First-principles data

| Formula | System | Method | Remark | Hf 4f7/2 chemical shift referenced to the substrate's own Hf 4f7/2 line [eV] |
|---|---|---|---|---|
| OH-terminated m-HfO₂(1̄11) (terminal OH: 2.3 nm⁻², bridging OH: 2.3 nm⁻²) | surface Hf atom (bonded to 6 O, and to S of the adsorbate; 1.8 Å below the adsorbate-free surface's top heavy atom) beside intact adsorbed H2S, surface coverage 0.76 nm⁻² | HSE06 ΔSCF on r2SCAN+rVV10 geometries | its lab check passed, but had no case like this; less sure for a transition metal in a compound | 0.12 |